DFT results

U$_2$IrZn$_3$(10-10) surface (space group P6$_3$/mmc) | r2SCAN meta-GGA | E$_{surf}$: 1.45 J/m2
Mn$_2$GeC(20-21) surface (space group P6$_3$/mmc) | GGA-PBEsol | E$_{surf}$: 1.89 J/m2